When Ca<sub>8</sub>N<sub>5</sub> (F-43m) is calculated with r²SCAN, the fractional change in magnetic moment per fractional change in volume is 0.26 and the bulk modulus B is 57.7 GPa.

We ran r2SCAN+rVV10 on Y<sub>2</sub>GeAt<sub>2</sub> (R-3m) and found that its conduction-band effective mass parallel to the ab plane is 0.27 m_0 and its effective electron mass in the c direction is 7.7 m_0.

We ran r²SCAN on NbVAl6 (P4/mmm) and found that its DOS at E<sub>F</sub> is 0.15 per eV per atom.

When FeBeSi (I4mm) is calculated with r²SCAN, the average atomic basin volume of iron from Bader analysis is 14.0 Å³, the average atomic basin volume of beryllium from Bader analysis is 1.9 Å³ and the average atomic basin volume of silicon from Bader analysis is 12.7 Å³.

We ran r2SCAN+rVV10 on Sr<sub>2</sub>Eu<sub>2</sub>P<sub>2</sub>O (I4/mmm) and found that its oxygen 2p occupation number per atom is 4.9 and its band center ε_2p − E<sub>F</sub> of occupied O states is -5.18 eV.

When orthorhombic Pb2USe4 (Pbam) is calculated with r2SCAN+rVV10, the distance to the convex hull is 28 meV per atom, the cohesive energy per atom is 4.30 eV/atom, the mass per unit volume is 7.64 g cm⁻³ and the energy of formation including the spin-orbit interaction is -0.948 eV/atom.

We ran r²SCAN on RhPtAl (I4mm) and found that its rhodium 4d occupation number per atom is 8.4, its band center ε_4d − E<sub>F</sub> of occupied Rh states is -2.39 eV, its platinum 5d occupation number per atom is 9.0, its band center ε_5d − E<sub>F</sub> of occupied Pt states is -3.69 eV, its aluminum 3p occupation number per atom is 2.1 and its band center ε_3p − E<sub>F</sub> of occupied Al states is -4.73 eV.

When C<sub>21</sub>H<sub>14</sub>BrNO (P-1) is calculated with r2SCAN+rVV10, the a-axis hole effective mass is 10 m_0.